Formula	Symmetry	Case	Theory	Result
ZrPdSn	Pnma	(010) surface, 9.0 Å film	DFT-PBEsol	average DOS within approximately ±0.2 eV of the Fermi level 0.844 states/eV per atom
Mo1 Pd1 V2	P4/mmm, #123	-	r2SCAN+SOC	average DOS within approximately ±0.2 eV of the Fermi level 1.127 states/eV per atom; mean Fermi speed 2.837 10⁵ m/s